DFT (LDA) predicts that tetragonal MgRbCsSe2 [P-4m2] has a bulk modulus of 28 GPa.

DFT (PBE) predicts that CuAu3 [Pm-3m] has a bulk modulus of 132 GPa.

SevenNet-l3i5 (machine-learned potential) predicts that trigonal ordered Sn0.625Si0.375 [P3m1] has a bulk modulus of 52 GPa.

PET-OMAD-S (machine-learned potential) gives cubic Bi2Na [Fd-3m] a bulk modulus of 34 GPa.